DFT results

PBEsol predicts that Ge incorporated on the Al sublattice (GeAl) in TaAl (space group #141) (1-in-18 replacement) has an electronic density of states near the Fermi level (within about 0.4 eV) of 0.585 states/eV per atom.
MS0 gives the (110) surface plane of Rb3RhH6 (space group #225) (9.1-Å-thick slab) a valence band maximum below the vacuum level of 3.89 eV.
HSE06 gives the (001) surface plane of VCr2Pt8 (space group #71) (11.5-Å-thick slab) a calculated band gap of 0.00 eV.
optB88-vdW predicts that In incorporated on the Sb sublattice (InSb) in Hf6IrSb2 (space group #157) (1-in-6 replacement) (remark: doubtful: it includes the strain energy of another functional's geometry) has an energy of substitution of 1.07 eV.